Crystal; Space group; System; Theory; Remark; Result
BN; F-43m; Al on B's site, neutral; PBEsol; -; isotropic on-site force constant of Al 37.4 eV/Å²
4H-silicon carbide; -; point defect Al_C, polytype: 4H, site: C (hexagonal), charge: -1 e; r²SCAN; -; "Al self-force constant along the softest principal axis 24.3 eV/Å²; intermediate principal value of the onsite force-constant tensor Φ_ii of the aluminum atom 25.4 eV/Å²; Al self-force constant along the stiffest principal axis 25.4 eV/Å²"
diamond (carbon); -; point defect Alᵢ, charge state +2, 1 unpaired electron; PBEsol; from a small supercell, whose images affect the defect strongly; "Al self-force constant along the softest principal axis 35.5 eV/Å²; intermediate principal value of the onsite force-constant tensor Φ_ii of the aluminum atom 44.9 eV/Å²; Al self-force constant along the stiffest principal axis 68.9 eV/Å²"
cubic BAs; F-43m; interstitial Al, charge +1; PBEsol; "rough, as its electronic state depends on the k-points; the force constants are rough"; "Al self-force constant along the softest principal axis 14.6 eV/Å²; intermediate principal value of the onsite force-constant tensor Φ_ii of the aluminum atom 14.6 eV/Å²; Al self-force constant along the stiffest principal axis 16.0 eV/Å²"